Computed values

## Ta2W3Mo2 (R-3m), (0001) surface, 12.9 Å film
r2SCAN+SOC results
density of states within about 0.2 eV of the Fermi level: 0.781 states/eV per atom

## Hf4IrZn3 (Pmmm), neutral Hf vacancy (next to 6 Hf, 4 Ir and 4 Zn), 32-atom cell, from the pure elements
optB88-vdW results
remark: doubtful: it includes the strain energy of another functional's geometry
formation energy: 1.53 eV

## monoclinic Ga₆N₅Sb (Pm), neutral missing nitrogen atom (site 3 of 5), 24-atom host supercell, chemical potentials taken from the elemental phases
PBEsol results
formation energy: 0.49 eV

## tetragonal Hf₂Zr₂NbN₅ (I4mm)
HSE03 results
density of states within about 0.2 eV of the Fermi level: 0.266 states/eV per atom

## TiZnIn2 (P4/mmm)
PET-OMat-S (machine-learned potential) results
bulk modulus: 79 GPa

## monoclinic FrNbOBr₄ (C2), neutral missing bromine atom (site 1 of 2), 35-atom simulation cell
r2SCAN results
mean outward shift of the defect site's first shell of neighbours: 0.238 Å
largest shift of a host atom: 0.434 Å

## orthorhombic Nb₂WMo₄ (Fmm2), tantalum at the niobium position (next to 2 Mo, 4 Nb and 2 W), with 12.5% tantalum
HISS results
density of states within about 0.4 eV of the Fermi level: 0.419 states/eV per atom

## monoclinic CaYO₂Cl (C2/m)
SevenNet-l3i5 (machine-learned potential) results
remark: without LO-TO splitting
highest zone-center phonon: 524 cm⁻¹